DFT results

| Formula | Symmetry | System | Method | Remark | Result |
|---|---|---|---|---|---|
| HfNi4Au | F-43m | - | BLYP | - | average volume per atom 13.8 A^3/atom |
| LaZr2Ir2 | I4/mmm | - | MS2 | - | E_f -0.69 eV per atom |
| SrCaAl2Si2O8F2 | C2 | under biaxial strain of -1.5% in the (010) plane | evGW0@r²SCAN | - | calculated electronic band gap 8.54 eV |
| BaFeCoP2 | I-4m2 | - | MACE-MPA-0 (machine-learned potential) | - | average volume per atom 18.1 A^3/atom |
| InAl5N4As2 | R3 | - | PET-OMAD-S (machine-learned potential) | - | E_f -0.68 eV per atom |
| Ga2Al2N3Sb | P3m1 | P = 5 GPa | DFT (PBEsol) | without LO-TO splitting | maximum zone-center phonon frequency (no LO-TO splitting) 739 1/cm |
| RbAgSeTe2 | C2/c | - | DFT (PBEsol) | - | electronic density of states near the Fermi level (within about 0.4 eV) 0.287 states/eV per atom |
| Cu2Au2Ag | C2/c | under biaxial strain of +1.5% in the (001) plane | r²SCAN+SOC | - | electronic density of states near the Fermi level (within about 0.2 eV) 0.278 states/eV per atom |
| InGa2P2As | I-4m2 | P = 6 GPa | PBEsol on HSE06 bands + SOC | - | direction-averaged μe at 300 K 717.8 cm2/V·s; μe,ab (300 K) 893.1 cm2/V·s; electron mobility parallel to c at 300 K 367.2 cm2/V·s; μp at 300 K (isotropic average) 455.8 cm2/V·s; in-plane (ab) hole mobility at 300 K 493.5 cm2/V·s; μh along c at 300 K 380.4 cm2/V·s |
| NaTlCaS2 | C2/m | - | GW (G0W0@HSE06) | - | calculated direct band gap 3.490 eV |
| OsGaTl | I4mm | - | vdW-DF-cx | - | electronic density of states near the Fermi level (within about 0.2 eV) 0.242 states/eV per atom; mean carrier speed at the Fermi energy 4.829 10⁵ m/s |
| Ag5Sn | P-62m | +2% biaxial strain in the (0001) plane, other dimensions held | HSE06 hybrid DFT | - | electronic density of states near the Fermi level (within about 0.2 eV) 0.290 states/eV per atom; average in-plane stress (σxx + σyy)/2 (tensile > 0) 3.356 GPa |
| Na2Ag3F4Br | Cm | - | r2SCAN meta-GGA | - | hole effective mass (harmonic mean over directions) 1.710 m_e; maximum zone-centre vibrational frequency of the computational cell 364.6 1/cm |
| BaWF6 | Fm-3m | -2% [001] uniaxial strain | SevenNet-l3i5 (machine-learned potential) | - | total energy per atom referenced to zero strain 3.809 meV/atom; uniaxial stress σ (positive in tension) -2.578 GPa |
| Li3Lu2ScPt3Pb3 | Imm2 | - | PET-OMAD-S (machine-learned potential) | - | B0 95 GPa |
| Ti5W3 | Cmmm | - | PET-MAD-S 1.6 (machine-learned potential) | - | lowest zone-centre optic mode frequency (negative when imaginary) 73.27 1/cm |
| Sc2GeSe4 | Fd-3m | - | DFT (PBEsol) | doubtful | low-frequency dielectric constant 25.1 |
| AgCu2SbTe4 | I-42m | P = 2 GPa | r2SCAN meta-GGA | - | electronic density of states near the Fermi level (within about 0.2 eV) 0.143 states/eV per atom |
| AuAsCO | P2_1/m | - | TM | doubtful: it includes the strain energy of another functional's geometry | E_f 0.04 eV per atom |
| CsClF6 | R-3m | - | r²SCAN+rVV10 | doubtful | hole effective mass (harmonic mean over directions) 5.822 m_e |
| Ta2VPd9 | P-3m1 | - | SevenNet-0 (machine-learned potential) | - | polycrystalline transverse sound velocity 1.990 km/s; Debye temperature from elastic constants 268.7 K |
| CaMg2Ag4 | I4/mmm | - | DFT-LDA | doubtful | electronic density of states near the Fermi level (within about 0.2 eV) 0.335 states/eV per atom |
| CsSrH2F | P4/mmm | P = 1 GPa | BEEF-vdW | without LO-TO splitting | maximum zone-center phonon frequency (no LO-TO splitting) 1023 1/cm |
| In4NSb3 | Pmm2 | - | GAM | - | electronic density of states near the Fermi level (within about 0.4 eV) 0.196 states/eV per atom |